Computed values

With PBEsol, we obtain for LaPdCd intermetallic (space group P-62m, hexagonal) (at the r2SCAN equilibrium geometry) an areal ballistic conductance for transport normal to the (0001) plane of 0.503 ×10¹⁵ S/m², an areal ballistic conductance for transport normal to the (10-10) plane of 0.347 ×10¹⁵ S/m², an areal ballistic conductance for transport normal to the (11-20) plane of 0.349 ×10¹⁵ S/m² and an areal ballistic conductance for transport normal to the (10-11) plane of 0.490 ×10¹⁵ S/m².